Formula; Symmetry; Case; Theory; Result
K2PF5; I4mm, #107; -; SevenNet-l3i5 (machine-learned potential); lowest zone-center optical phonon frequency (negative if imaginary) 52.19 1/cm
AlZnTa; P4/nmm, #129; -; GGA-PBEsol; "lowest zone-center optical phonon frequency (negative if imaginary) 97.21 1/cm; e-ph resistivity at 300 K (I ∥ ab) 18.07 μΩ cm; phonon-limited resistivity along the c axis at 300 K 39.24 μΩ cm; λ 0.474; electron mean free path at 300 K 5.997 nm"
OsCaO4; I4_1/a, #88; -; r²SCAN; lowest zone-center optical phonon frequency (negative if imaginary) -61.23 1/cm
ordered AlAs0.5Sb0.5; P3m1, #156; under biaxial strain of -1.2% in the (10-10) plane; GGA-PBEsol; "lowest zone-center optical phonon frequency (negative if imaginary) 47.23 1/cm; lattice thermal conductivity at 300 K, averaged over x, y and z 25.58 W/(m·K); κL perpendicular to c at 300 K 29.04 W/(m·K); average lattice thermal conductivity of the isotopically pure crystal at 300 K 25.89 W/(m·K)"